DFT results

We ran PBEsol on CsLiZnTe2 (space group I-4m2) and found that its frequency of the lowest Γ-point optical mode (negative values denote imaginary frequencies) is 54.52 1/cm, its direction-averaged optical dielectric constant is 6.302, its n<sub>∞</sub> (orientational average) is 2.510 and its double refraction (n<sub>e</sub> − n<sub>o</sub>) is -0.197.

When TiHf<sub>2</sub>GeC<sub>4</sub> (space group P3m1, no. 156) is calculated with MACE-MPA-0+D3(BJ) (machine-learned potential) (remark: doubtful: it relaxed to a cell whose proportions differ from the given one's by over 8%), the frequency of the lowest Γ-point optical mode (negative values denote imaginary frequencies) is 59.71 1/cm.